Simulation summary

Crystal; Symmetry; System; Functional; Remark; Result
Ba2MgS3; Immm; -; PET-OMAD-S (machine-learned potential); without LO-TO splitting; ω_max(Γ) 253 cm-1
AgAlS2; P3m1; -1.5% biaxial strain in the (0001) plane; DFT (r2SCAN); -; strain along the (0001) plane normal 0.785 %